Computed values

With r²SCAN+rVV10 on r²SCAN geometries, we obtain for brittle cleavage along a (111) sheet of Pt solutes occupying Cu lattice sites in Cu (space group Fm-3m, no. 225) (4.52 Pt atoms/nm² (1 per 4 primitive surface cells), charge-neutral supercell, cleaved between atomic layers 2.06 Å apart) (remark: not checked against measurements) an energy per unit cross-sectional area to cleave into two relaxed surfaces of 3.67 J/m2. Calculations on brittle cleavage along a (0001) sheet of Te solutes occupying Co lattice sites in Co (space group P63/mmc, no. 194) (4.78 Te atoms/nm² (1 per 4 primitive surface cells), charge-neutral supercell, cleaved between atomic layers 1.98 Å apart) with r²SCAN+rVV10 on rescaled PBEsol geometries (remark: not checked against measurements) yield an energy per unit cross-sectional area to cleave into two relaxed surfaces of 2.59 J/m2.